{"formula": "BaSrSiO₄", "sg": "P2₁2₁2₁, No. 19", "xc": "r²SCAN", "electron effective mass along a [m_e]": 0.49, "electron mass parallel to the c-axis [m_e]": 0.50, "electron effective mass along the b axis [m_e]": 0.86}
{"formula": "selenium", "sg": "C2/c, No. 15", "xc": "r2SCAN+rVV10", "conduction-band effective mass at 12° from [101] [m_e]": 0.17, "effective mass of electrons in the plane perpendicular to that direction [m_e]": 0.30}
{"formula": "yttrium silver tin sulfide YAgSn₂S₄", "sg": "P2/m, No. 10", "xc": "r²SCAN", "electron effective mass along the b axis [m_e]": 0.24, "conduction-band effective mass at 17° from [101] [m_e]": 1.2, "conduction-band effective mass at 15° from [101̄] [m_e]": 6.8}
{"formula": "cesium gold uranium telluride CsAuUTe₃", "sg": "Cmcm, No. 63", "xc": "r2SCAN+rVV10", "electron mass parallel to the c-axis [m_e]": 1.4, "electron effective mass along a [m_e]": 1.9}
{"formula": "Rb2SbClF6", "sg": "C2/m", "xc": "r²SCAN", "electron effective mass along the b axis [m_e]": 1.0, "electron effective mass at 18° from the a axis [m_e]": 1.1, "effective mass of electrons at an angle of 18° to the normal of the ab plane [m_e]": 1.2}
{"formula": "BaAgAsSe₃", "sg": "C2/m, No. 12", "xc": "r2SCAN+rVV10", "electron effective mass along the b axis [m_e]": 0.32, "[101]-direction electron mass [m_e]": 0.60, "conduction-band effective mass at 13° from [101̄] [m_e]": 1.2}
{"formula": "Y2SiI2", "sg": "P-3m1", "xc": "r2SCAN+rVV10", "ab-plane effective electron mass [m_e]": 0.23, "electron mass parallel to the c-axis [m_e]": 1.4}
{"formula": "MgFeSi₄O₁₀", "sg": "P4/ncc, No. 130", "xc": "r2SCAN+U", "ab-plane effective electron mass [m_e]": 28}
{"formula": "potassium sodium iron chloride K₃NaFeCl₆", "sg": "C2/m, No. 12", "xc": "r2SCAN+U+rVV10", "electron effective mass along a [m_e]": 12, "electron effective mass along the b axis [m_e]": 39}
{"formula": "NdBrCl₂", "sg": "P2₁/m, No. 11", "xc": "r2SCAN+rVV10", "electron effective mass along the b axis [m_e]": 1.1, "conduction-band effective mass at 3° from [101̄] [m_e]": 1.1, "[101]-direction electron mass [m_e]": 1.4}
{"formula": "Al2P4S13", "sg": "P-1", "xc": "r2SCAN+rVV10", "conduction-band effective mass at 23° from [11̄1] [m_e]": 1.7, "conduction-band effective mass at 12° from [111] [m_e]": 7.0, "conduction-band effective mass at 13° from [101̄] [m_e]": 13}
{"formula": "Na2Mn2Cl7", "sg": "C2/m", "xc": "r2SCAN+U+rVV10", "conduction-band effective mass at 5° from [101̄] [m_e]": 2.8, "electron effective mass along the b axis [m_e]": 5.3, "conduction-band effective mass at 5° from [101] [m_e]": 14}
{"formula": "Li₂Sr₂AsP", "sg": "P6̄m2, No. 187", "xc": "r²SCAN", "ab-plane effective electron mass [m_e]": 0.37, "electron mass parallel to the c-axis [m_e]": 1.1}
{"formula": "potassium thallium barium fluoride KTlBaF₆", "sg": "P3̄1c, No. 163", "xc": "r²SCAN", "ab-plane effective electron mass [m_e]": 0.95, "electron mass parallel to the c-axis [m_e]": 1.0}
{"formula": "Sr2MgWN4", "sg": "Pmmn", "xc": "r²SCAN", "electron effective mass along a [m_e]": 0.63, "electron effective mass along the b axis [m_e]": 1.2, "electron mass parallel to the c-axis [m_e]": 3.2}
{"formula": "chromium vanadium oxide CrVO₃", "sg": "P1̄, No. 2", "xc": "r2SCAN+U", "electron effective mass at 17° from the a axis [m_e]": 5.7, "[11̄1]-direction electron mass [m_e]": 7.2}